DFT results

Q: What does r2SCAN give for Ti2Ni2Ag in P4/mbm?
A: The mean interband ε2 from 800 to 2500 nm is 36.